fluorinated α-Al2O3(0001), θ(F) = 10.2 nm⁻², ligand transfer F* + In(CH3)3 → CH3* + InF(CH3)2, which hands CH3 to a top Al atom (originally bonded to 2 O and 2 F), 1.37 nm² surface cell by r2SCAN+rVV10 (remark: the starting site has a lower form) → C-Al distance of the newly formed bond in the product 1.91 Å